Task: estimate the PBE0-D3(BJ)//ωB97X-D3(BJ) result for gaseous C3F6 (name: hexafluoropropene) (remark: not checked against measurements).
Answer: vertical detachment energy (VDE) of the anion 2.09 eV

Task: estimate the CCSD(T)//ωB97X-D3(BJ) result for gaseous SiH2MeCl (name: chloro(methyl)silane) (remark: not checked against measurements; the ion is at best metastable).
Answer: vertical detachment energy (VDE) of the anion 1.68 eV

Task: estimate the CCSD(T)//ωB97X-D3(BJ) result for gaseous SeCl(SH) (name: chloro(sulfanyl)selenium) (remark: not checked against measurements; spin-contaminated).
Answer: vertical detachment energy (VDE) of the anion 3.29 eV

Task: estimate the r²SCAN-D4//ωB97X-D3(BJ) result for gaseous Cu(acac)(CNMe) (name: (acetylacetonato)(methyl isocyanide)copper) (remark: not checked against measurements; the ion is at best metastable).
Answer: vertical detachment energy (VDE) of the anion 0.90 eV

Task: estimate the r²SCAN-D4//ωB97X-D3(BJ) result for gaseous SiH2=NH (name: silanimine) (remark: not checked against measurements).
Answer: vertical detachment energy (VDE) of the anion 1.24 eV

Q: What does B2GP-PLYP-D3(BJ)//ωB97X-D3(BJ) give for gaseous RuF2(CO)2 (name: dicarbonyldifluororuthenium) (remark: not checked against measurements)?
A: The vertical detachment energy (VDE) of the anion is 4.69 eV.

Task: estimate the CCSD(T)//ωB97X-D3(BJ) result for gaseous OsCp (name: (cyclopentadienyl)osmium) (remark: not checked against measurements; a ground state's spin is unsure).
Answer: vertical detachment energy (VDE) of the anion 0.73 eV

Q: What does CCSD(T)//ωB97X-D3(BJ) give for gaseous IrOBr (name: bromooxoiridium) (remark: not checked against measurements; a ground state's spin is unsure; spin-contaminated)?
A: The vertical detachment energy (VDE) of the anion is 2.71 eV.

Q: What does ωB97M-V//ωB97X-D3(BJ) give for gaseous NFCl (name: chlorofluoronitrogen) (remark: not checked against measurements; a ground state's spin is unsure; spin-contaminated)?
A: The VDE (anion optimizes to a loose complex of fragments) is 3.60 eV.

Q: What does r²SCAN-D4//ωB97X-D3(BJ) give for gaseous GaH3(PMe3) (name: trihydrido(trimethylphosphine)gallium) (remark: not checked against measurements; the ion is at best metastable)?
A: The VDE (anion optimizes to a loose complex of fragments) is 1.34 eV.

Task: estimate the PBE0-D3(BJ)//ωB97X-D3(BJ) result for gaseous MeNO2 (name: nitromethane) (remark: not checked against measurements).
Answer: vertical detachment energy (VDE) of the anion 1.08 eV

Q: What does B2GP-PLYP-D3(BJ)//ωB97X-D3(BJ) give for gaseous ZrCl(OEt) (name: chloro(ethoxo)zirconium) (remark: not checked against measurements)?
A: The vertical detachment energy (VDE) of the anion is 1.07 eV.

Q: What does ωB97M-V//ωB97X-D3(BJ) give for gaseous Mo(CO)5(PMe3) (name: pentacarbonyl(trimethylphosphine)molybdenum) (remark: not checked against measurements; more diffuse functions might bind the anion more; the ion is at best metastable)?
A: The vertical detachment energy (VDE) of the anion is 0.01 eV.

Task: estimate the PBE0-D3(BJ)//ωB97X-D3(BJ) result for gaseous Mo(CO)(PF3) (name: carbonyl(trifluorophosphine)molybdenum) (remark: not checked against measurements).
Answer: vertical detachment energy (VDE) of the anion 1.76 eV

Task: estimate the PBE0-D3(BJ)//ωB97X-D3(BJ) result for gaseous AlH3(thf) (name: trihydrido(tetrahydrofuran)aluminium) (remark: not checked against measurements; the ion is at best metastable).
Answer: VDE (anion optimizes to a loose complex of fragments) 1.36 eV

Q: What does B2GP-PLYP-D3(BJ)//ωB97X-D3(BJ) give for gaseous CrOCl3 (name: trichlorooxochromium) (remark: not checked against measurements; the double hybrid and the other functionals disagree; spin-contaminated; an electronic state is unsure)?
A: The vertical detachment energy (VDE) of the anion is 5.76 eV.

Task: estimate the B2GP-PLYP-D3(BJ)//ωB97X-D3(BJ) result for gaseous SbS (name: antimony monosulfide) (remark: not checked against measurements; spin-contaminated).
Answer: vertical detachment energy (VDE) of the anion 1.88 eV

Task: estimate the CCSD(T)//ωB97X-D3(BJ) result for gaseous RhO2 (name: rhodium dioxide) (remark: not checked against measurements; spin-contaminated).
Answer: vertical detachment energy (VDE) of the anion 3.03 eV

Q: What does B2GP-PLYP-D3(BJ)//ωB97X-D3(BJ) give for gaseous In(NMe3) (name: (trimethylamine)indium) (remark: not checked against measurements; more diffuse functions might bind the anion more; the ion is at best metastable)?
A: The vertical detachment energy (VDE) of the anion is -0.01 eV.

Task: estimate the CCSD(T)//ωB97X-D3(BJ) result for gaseous SiEtF3 (name: ethyltrifluorosilane) (remark: not checked against measurements; the ion is at best metastable).
Answer: vertical detachment energy (VDE) of the anion 1.58 eV

Q: What does PBE0-D3(BJ)//ωB97X-D3(BJ) give for gaseous Mo(NtBu)(NMe2)2 (name: (tert-butylimido)bis(dimethylamido)molybdenum) (remark: not checked against measurements)?
A: The vertical detachment energy (VDE) of the anion is 0.55 eV.

Task: estimate the CCSD(T)//ωB97X-D3(BJ) result for gaseous PhCN (name: benzonitrile) (remark: not checked against measurements).
Answer: vertical detachment energy (VDE) of the anion 0.09 eV

Task: estimate the CCSD(T)//ωB97X-D3(BJ) result for gaseous MnOCl2 (name: dichlorooxomanganese) (remark: not checked against measurements).
Answer: vertical detachment energy (VDE) of the anion 4.42 eV

Task: estimate the ωB97M-V//ωB97X-D3(BJ) result for gaseous Si(tBu)F3 (name: (tert-butyl)trifluorosilane) (remark: not checked against measurements; the ion is at best metastable).
Answer: vertical detachment energy (VDE) of the anion 1.51 eV